thermal ALD of Ir on Ir(211) from Ir(CH2CHCH2)(CO)3, then H2O, doses: 10 Pa for 2 s then 100 Pa for 10 s, with 5 s purges by a mean-field microkinetic model on RPBE//rev-vdW-DF2 (worse than guessing on published processes) (remark: this model missed its lab check; every site acts as a step edge in the model; the precursor already loosens a ligand as it lands; the model has no sink for the precursor's carbon, so any that stays limits growth; unlimited, CVD-like growth from an endless supply of gas, with solid C favoured) → net per-cycle Ir growth at 100 °C 3.7 atoms/nm²